First-principles data

Within HSE12s, the (100) surface of ScNi2Al2 in P4/nmm (5.7 Å film) (remark: doubtful: it includes the strain energy of another functional's geometry) is found to have a surface energy of 1.76 J/m².

Within HSE, a (11-20)-oriented BaNiCu$_{2}$ surface in R3m (film thickness 10.4 Å) (remark: doubtful: it includes the strain energy of another functional's geometry) is found to have a surface energy of 0.75 J/m².

Within MACE-MPA-0 (machine-learned potential), a (010)-oriented La$_{6}$P$_{5}$S surface in C2/m (film thickness 18.9 Å) is found to have a surface energy of 1.29 J/m².

Within MACE-MPA-0 (machine-learned potential), a (110)-oriented Zr$_{5}$NO$_{2}$ surface in C2/c (film thickness 9.8 Å) is found to have a surface energy of 1.58 J/m².

a (001)-oriented GdFeO3-type BiRhO$_{3}$ surface (film thickness 8.0 Å) was studied in GGA-PBEsol, where its surface energy equals 1.03 J/m².

Within LDA+SOC, a (11-20)-oriented BeHgS$_{2}$ surface in R3m (film thickness 3.7 Å) (remark: doubtful: it includes the strain energy of another functional's geometry) is found to have a surface energy of 0.27 J/m².

The (11-20) surface of MgPbS2 in R-3m (7.8 Å film) was studied in GGA-PBEsol, where its surface energy equals 0.51 J/m².

Within GGA-PBEsol, a (100)-oriented YPtZnAl$_{2}$ surface in I4mm (film thickness 8.2 Å) is found to have a surface energy of 1.49 J/m².

Within GGA-PBEsol, a (0001)-oriented YGa$_{3}$ surface in R-3m (film thickness 9.2 Å) is found to have a surface energy of 1.17 J/m².

The (001) surface of Mg2GeO4 in Fddd (13.5 Å film) was studied in r²SCAN, where its surface energy equals 1.19 J/m².

a (0001)-oriented 1T-Li$_{2}$NiO$_{2}$ surface (film thickness 14.8 Å) was studied in LDA (VWN) (remark: doubtful: it includes the strain energy of another functional's geometry), where its surface energy equals 0.56 J/m².

Within MS-PBEl, a (001)-oriented TaNb$_{2}$ surface in I4/mmm (film thickness 14.8 Å) (remark: doubtful: it includes the strain energy of another functional's geometry) is found to have a surface energy of 2.40 J/m².